DFT results

Ba2Pd3Ga (space group Pmm2), using the Ba2Au3Ga cell parameters / BEEF-vdW / theoretical energy band gap 0.00 eV
Au3TlTiS4 (space group P-43m) / evGW@r2SCAN / theoretical energy band gap 1.67 eV
BaCu2S2 (space group I41/amd) / rSCAN / theoretical energy band gap 1.77 eV [measured: BaCu2S2 (α, Pnma): band gap 2.3 eV]
wurtsalt ZnZrN2 (space group P3m1), at 5 GPa / CAM-B3LYP / theoretical energy band gap 6.15 eV
VW2B2 (space group P4/mbm) / hybrid DFT (HSE06) / theoretical energy band gap 0.00 eV
Fe3N2 (space group I4/mmm) / BEEF-vdW (remark: not the ground state) / theoretical energy band gap 0.00 eV
CuAuF4 (space group C2/m) / vdW-DF2 / theoretical energy band gap 0.00 eV
Sc4ZrTiIn6 (space group I4/mmm) / HISS / theoretical energy band gap 0.00 eV
Zn2Al (space group C2/m) / HISS / theoretical energy band gap 0.00 eV
VTiCN (space group R3m) / AM05 / theoretical energy band gap 0.00 eV
Pd3TeSe (space group R3) / r2SCAN+SOC / theoretical energy band gap 0.00 eV
alpha-lead dioxide / HSE12+SOC / theoretical energy band gap 0.84 eV [measured: PbO2 (β, P42/mnm): optical gap 1.7 eV]